Calculated properties

When an H on metal at interstitial H (charge -1) in amorphous InGaZnO4 quenched at 3 K/ps is calculated with HSE06 on r²SCAN geometries (remark: such values missed their lab check, which had only other elements; a learned potential made the glass; most sites include a lasting rearrangement of the glass; most sites probably have a lower form), the size of the quadrupole coupling C_Q of ²H (mean over the 5 sites where it's bonded to 1 In and 1 Zn) is 0.058 MHz, the size of the quadrupole coupling C_Q of ²H (mean over the 3 sites where it's bonded to 1 In and 2 Zn) is 0.035 MHz and the size of the quadrupole coupling C_Q of ²H (mean over the 4 sites where it's bonded to 2 Zn) is 0.048 MHz.